Computed values

PBEsol on r²SCAN+rVV10 geometries predicts that a freestanding ZrO<sub>2</sub> membrane with (111) faces and 5 cation layers, derived from the monoclinic P21/c polymorph (O → NH substitution, 4 per 49 Å² on each side) (remark: not checked against measurements) has a surface energy (mean of both faces, relative to the crystal and free NH3 and H2O at 0 K) of 2.63 J/m2, an energy relative to the bulk monoclinic (P21/c) phase and free NH3 and H2O at 0 K of 811.7 meV per cation and an energy change from the bare film (per O replaced by NH, taking up NH3 and giving off H2O, negative if favorable) of 1.040 eV.
rev-vdW-DF2 gives HCO* → CO* + H* on Al/Ir-terminated IrAl(110) (remark: this method missed its lab check) an activation barrier from the adsorbed reactant of 0.82 eV.
RPBE predicts that a single copper adatom at a close-packed step of W(110) (remark: the same calculation in r2SCAN+rVV10 missed its lab check on barriers) has a hopping barrier on the upper terrace of 0.249 eV, a hopping barrier along the step's foot of 0.313 eV, a barrier for descending the step by a hop, from its upper edge of 0.378 eV and a Ehrlich-Schwoebel barrier by a hop (descent saddle less terrace saddle) of 0.201 eV.
ωB97X-D3(BJ) predicts that gaseous Ni(C2Me2)(CO)2⁻ (doublet, anion of: (2-butyne)dicarbonylnickel) (remark: more diffuse functions might bind the anion more; the ion is at best metastable) has a Hirshfeld charge on the Ni atom of -0.13 e, a Hirshfeld charge on the 2-butyne ligand of -0.28 e, a Hirshfeld charge on each carbonyl ligand of -0.29 e, a Hirshfeld spin population on the Ni atom of 0.19, a Hirshfeld spin population on the 2-butyne ligand of 0.09 and a Hirshfeld spin population on each carbonyl ligand of 0.36.
r²SCAN on r²SCAN+rVV10 geometries gives a surface O atom (bonded to 3 Ti, and to Hf of the adsorbate; 0.2 Å above the adsorbate-free surface's top heavy atom) beside intact adsorbed HfI4 on (111) face of TiN with a full O adlayer, one-third H-capped, occupying the positions of the missing next N layer (adsorption density 1.08 nm⁻²) (remark: an idealized termination) a Bader charge of O (ground state) of -1.34 e and a Bader charge of O (with the core hole, counting its charge) of -0.84 e.
LAK + Boltzmann transport with a constant mean free path gives Rh<sub>3</sub>ScC (space group Pm-3m) (at the r2SCAN equilibrium geometry) (remark: not checked against measurements; its Fermi surface is small, so slight doping could change this greatly) a transverse orbital magnetoresistance Δρ/ρ (averaged over three axes, with field times mean free path at 100 T nm) of 2.3 %, a transverse orbital magnetoresistance Δρ/ρ (averaged over three axes, with field times mean free path at 1000 T nm) of 110 %, a longitudinal orbital magnetoresistance Δρ/ρ (averaged over three axes, with field times mean free path at 100 T nm) of 0.29 % and a longitudinal orbital magnetoresistance Δρ/ρ (averaged over three axes, with field times mean free path at 1000 T nm) of 3.0 %.
HSE06 on r²SCAN geometries predicts that a Ga atom (bonded to 4 O; 3.83 Å from the defect) at an O vacancy (charge 0; the missing O was bonded to 2 In, 1 Ga and 1 Zn; nearest metals In at 1.4 Å, Ga at 1.6 Å, In at 2.5 Å, Zn at 2.6 Å and Ga at 3.7 Å) in a-InGaZnO (In:Ga:Zn = 1:3:2) (remark: such values missed their lab check; a learned potential made the glass) has a quadrupole coupling C_Q of ⁷¹Ga of 18.6 MHz.
r²SCAN+rVV10 gives W-substituted orthorhombic Pca2_1 Hf<sub>0.5</sub>Zr<sub>0.5</sub>O<sub>2</sub> (W on 6.25% of cation sites) compensated by vacancies on 3.12% of cation sites (stress-free, Zr<sub>15</sub>Hf<sub>14</sub>W<sub>2</sub>O<sub>64</sub> SQS supercell, one configuration) an effective coordination number of W of 5.7, a mean bond length of W of 1.934 Å, an effective coordination number of Hf of 6.7, a mean bond length of Hf of 2.129 Å, an effective coordination number of Zr of 6.6 and a mean bond length of Zr of 2.139 Å.
TASK gives B2 AgSc (space group Pm-3m) (remark: not checked against measurements) a Fermi surface area summed over both spins of 31.5 Å⁻², a mean Fermi velocity of 6.60 ×10⁵ m/s and a density of states at the Fermi level of 0.615 states/(eV atom).
PBE0-D3(BJ) gives gaseous Al2Cl6 a shortest Al-Cl distance (centre to ligand) of 2.074 Å, a longest Al-Cl distance (centre to ligand) of 2.264 Å, an intrinsic atomic orbital charge on the central Al of 0.95 e, a Bader charge on the central Al of 2.42 e and a distance between the two central atoms of 3.158 Å.
ωB97M-V//ωB97X-D3(BJ) predicts that gaseous Ta(SiMe3)Cl4 (name: tetrachloro(trimethylsilyl)tantalum) has a change in the cation's energy on relaxing from the neutral's geometry (the cation is rearranged) of -1.88 eV and a change in the anion's energy on relaxing from the neutral's geometry of -0.44 eV.
PBE0-D3(BJ)//ωB97X-D3(BJ) gives the gas-phase dissociative electron attachment e⁻ + SnHMe3 → SnMe3 + H⁻ (remark: not checked against measurements) a thermochemical threshold energy at 0 K of 2.54 eV.